DFT results

AuCuAgY$_{3}$Te$_{6}$ (P3, #143), temperature: 900, bands: hse06, carriers: holes, doping: 19
functional: strained cells' stresses (r²SCAN)
longitudinal elastic stiffness given to AMSET: 75 GPa

HgSr$_{2}$As$_{2}$ (Cmc2$_{1}$, #36)
functional: strained cells' stresses (r²SCAN+rVV10)
longitudinal elastic stiffness given to AMSET: 79 GPa

ZnSbAs (P4$_{1}$2$_{1}$2, #92), temperature: 600, bands: hse06, carriers: electrons, doping: 19
functional: strained cells' stresses (r²SCAN)
longitudinal elastic stiffness given to AMSET: 91 GPa

ZnCdSb$_{3}$As (P4$_{1}$, #76)
functional: strained cells' stresses (r²SCAN)
longitudinal elastic stiffness given to AMSET: 72 GPa

Cu$_{2}$Co$_{2}$Ti$_{3}$Sb$_{4}$ (P$\bar{4}$m2, #115), temperature: 300, bands: hse06, carriers: electrons, doping: 19
functional: strained cells' stresses (r²SCAN)
longitudinal elastic stiffness given to AMSET: 201 GPa

SiC (R-3m), temperature: 900, bands: hse06, carriers: holes, doping: 19
functional: strained cells' stresses (r²SCAN)
longitudinal elastic stiffness given to AMSET: 128 GPa

Sn$_{4}$Ag$_{3}$KSi$_{6}$As$_{12}$ (R3m, #160), temperature: 300, bands: hse06, carriers: holes, doping: 19
functional: strained cells' stresses (r²SCAN+rVV10)
longitudinal elastic stiffness given to AMSET: 84 GPa

CdSb$_{2}$ (Pna2$_{1}$, #33)
functional: strained cells' stresses (r²SCAN+rVV10)
longitudinal elastic stiffness given to AMSET: 62 GPa

VAuCu$_{2}$Se$_{4}$ (P3$_{1}$, #144), temperature: 600, bands: hse06, carriers: holes, doping: 19
functional: strained cells' stresses (r²SCAN)
longitudinal elastic stiffness given to AMSET: 63 GPa

Ba$_{6}$N$_{2}$Se$_{3}$ (R$\bar{3}$c, #167), temperature: 600, bands: hse06, carriers: holes, doping: 19
functional: strained cells' stresses (r²SCAN)
longitudinal elastic stiffness given to AMSET: 68 GPa

NbSrNa$_{5}$P$_{4}$ (Cmc2$_{1}$, #36), temperature: 900, bands: hse06, carriers: holes, doping: 19
functional: strained cells' stresses (r²SCAN)
longitudinal elastic stiffness given to AMSET: 55 GPa

AgCuB2Se4 (I-4), temperature: 900, bands: hse06, carriers: holes, doping: 19
functional: strained cells' stresses (r²SCAN)
longitudinal elastic stiffness given to AMSET: 134 GPa

ordered Cd$_{0.75}$Zn$_{0.25}$Se (P$\bar{4}$3m, #215)
functional: strained cells' stresses (r²SCAN+rVV10)
longitudinal elastic stiffness given to AMSET: 80 GPa

ZnBa$_{2}$N$_{2}$ (I4/mmm, #139)
functional: strained cells' stresses (r²SCAN)
longitudinal elastic stiffness given to AMSET: 91 GPa

NiAs-type magnesium polonide
functional: strained cells' stresses (r²SCAN+rVV10)
longitudinal elastic stiffness given to AMSET: 72 GPa

sulvanite-type copper vanadium selenide, temperature: 300, bands: hse06, carriers: electrons, doping: 19
functional: strained cells' stresses (r²SCAN)
longitudinal elastic stiffness given to AMSET: 71 GPa

SnGeTe2 (R3m), temperature: 900, bands: hse06, carriers: electrons, doping: 19
functional: strained cells' stresses (r²SCAN+rVV10)
longitudinal elastic stiffness given to AMSET: 68 GPa

BeGeAs2 (I-42d)
functional: strained cells' stresses (r²SCAN)
longitudinal elastic stiffness given to AMSET: 152 GPa

BaHgCdSb2 (Pnma), temperature: 600, bands: hse06, carriers: electrons, doping: 19
functional: strained cells' stresses (r²SCAN+rVV10)
longitudinal elastic stiffness given to AMSET: 67 GPa

NaYSnTe3 (C2/m), temperature: 600, bands: hse06, carriers: holes, doping: 19
functional: strained cells' stresses (r²SCAN+rVV10)
longitudinal elastic stiffness given to AMSET: 71 GPa

SnAl$_{2}$ZnSb$_{4}$ (I$\bar{4}$2m, #121), temperature: 600, bands: hse06, carriers: holes, doping: 19
functional: strained cells' stresses (r²SCAN)
longitudinal elastic stiffness given to AMSET: 91 GPa

ScInSe2 (R-3m), temperature: 300, bands: hse06, carriers: electrons, doping: 19
functional: strained cells' stresses (r²SCAN+rVV10)
longitudinal elastic stiffness given to AMSET: 86 GPa

Al$_{2}$AuCuTe$_{4}$ (I$\bar{4}$, #82), temperature: 600, bands: hse06, carriers: electrons, doping: 19
functional: strained cells' stresses (r²SCAN)
longitudinal elastic stiffness given to AMSET: 86 GPa

SnGe$_{2}$Te$_{3}$ (Cm, #8)
functional: strained cells' stresses (r²SCAN+rVV10)
longitudinal elastic stiffness given to AMSET: 71 GPa

MgAgLuTe$_{3}$ (R3m, #160), temperature: 600, bands: hse06, carriers: electrons, doping: 19
functional: strained cells' stresses (r²SCAN)
longitudinal elastic stiffness given to AMSET: 63 GPa

CdAsP (I212121), temperature: 600, bands: hse06, carriers: electrons, doping: 19
functional: strained cells' stresses (r²SCAN+rVV10)
longitudinal elastic stiffness given to AMSET: 85 GPa

In4TeSe2 (Pnnm), temperature: 600, bands: hse06, carriers: electrons, doping: 19
functional: strained cells' stresses (r²SCAN+rVV10)
longitudinal elastic stiffness given to AMSET: 57 GPa

HgAg$_{2}$SiTe$_{4}$ (Pmn2$_{1}$, #31)
functional: strained cells' stresses (r²SCAN)
longitudinal elastic stiffness given to AMSET: 62 GPa

palladium(II) bromide (PdBr$_{2}$) (Pnnm, #58), temperature: 600, bands: hse06, carriers: electrons, doping: 19
functional: strained cells' stresses (r²SCAN)
longitudinal elastic stiffness given to AMSET: 20 GPa

Heusler TiFe$_{2}$Ge, temperature: 300, bands: hse06, carriers: electrons, doping: 19
functional: strained cells' stresses (r²SCAN)
longitudinal elastic stiffness given to AMSET: 432 GPa

YCuTe2 (P3m1), temperature: 900, bands: hse06, carriers: holes, doping: 19
functional: strained cells' stresses (r²SCAN)
longitudinal elastic stiffness given to AMSET: 89 GPa

gallium phosphide (GaP), temperature: 300, bands: hse06, carriers: holes, doping: 19
functional: strained cells' stresses (r²SCAN)
longitudinal elastic stiffness given to AMSET: 165 GPa